Task: estimate the HSE06 ΔSCF on r2SCAN+rVV10 geometries result for a surface Al atom (bonded to 3 F, and to Cl of the adsorbate; 0.4 Å above the adsorbate-free surface's top heavy atom) beside reacted HfCl4 (split into Cl3Hf (on F) and Cl (on Al)) on fluorinated α-Al$_{2}$O$_{3}$(1-102) (8.2 nm⁻² terminal F, 8.2 nm⁻² bridging F) (surface concentration Γ = 0.82 nm⁻²) (remark: its lab check passed, but had no case like this; the surface is metastable, as it has a lower form; other products may be lower).
Answer: core-level Al 2p3/2 binding-energy shift (relative to the substrate's own line) 0.51 eV